Calculated properties

We ran a learned potential, quasi-harmonic to first order, on a structure that the potential relaxed and DFT didn't on Pb6Mg2Ge11O30 (space group P3) and found that its thermal expansion along c at 300 K by a learned potential is 6.9 10⁻⁶/K.

We ran a learned potential, quasi-harmonic to first order, on a structure that the potential relaxed and DFT didn't on LiTcO4 (space group Fd-3m) and found that its thermal expansion along c at 300 K by a learned potential is 17.3 10⁻⁶/K.

When MnB<sub>2</sub>O<sub>4</sub> (space group I-4) is calculated with PET-OMat, quasi-harmonic to first order, on a structure that the potential relaxed and DFT didn't, the thermal expansion along c at 300 K by a learned potential is 11.5 10⁻⁶/K.

When VBO<sub>4</sub> (space group I4<sub>1</sub>/amd) is calculated with a learned potential, quasi-harmonic to first order, on a structure that the potential relaxed and DFT didn't, the thermal expansion along c at 300 K by a learned potential is 2.8 10⁻⁶/K.

When Li<sub>3</sub>K<sub>4</sub>As<sub>7</sub>Te<sub>7</sub>O<sub>42</sub> (space group P3) is calculated with a learned potential, quasi-harmonic to first order, on a structure that the potential relaxed and DFT didn't, the thermal expansion along c at 300 K by a learned potential is 14.7 10⁻⁶/K.

We ran PET-OMat, quasi-harmonic to first order, on a structure that the potential relaxed and DFT didn't on UW2B6 (space group R-3m) and found that its thermal expansion along c at 300 K by a learned potential is 5.3 10⁻⁶/K.

When Os<sub>5</sub>Hf<sub>3</sub>Sc<sub>4</sub> (space group P4/mmm) is calculated with a learned potential, quasi-harmonic to first order, on a structure that the potential relaxed and DFT didn't, the thermal expansion along c at 300 K by a learned potential is 6.4 10⁻⁶/K.

We ran a learned potential, quasi-harmonic to first order, on a structure that the potential relaxed and DFT didn't on Mg<sub>2</sub>SeS (space group R-3m) and found that its thermal expansion along c at 300 K by a learned potential is 16.0 10⁻⁶/K.